Computed values

SrCaAg2Au2Si4 (C222, No. 21), on the lattice of SrCaAg2Cu2Si4
functional: HSE06
computed band-gap energy: 0.00 eV

Sb4AlP4As (I-4m2, No. 119), on the lattice of In4AlP4As
functional: r2SCAN+rVV10
computed band-gap energy: 0.00 eV

ZnH2CdO2Cl2 (P3m1, No. 156)
functional: HSE06
computed band-gap energy: 4.12 eV

Mn2FeAl (P4/mmm), on the lattice of Mn2FeGa
functional: LDA (VWN)
computed band-gap energy: 0.00 eV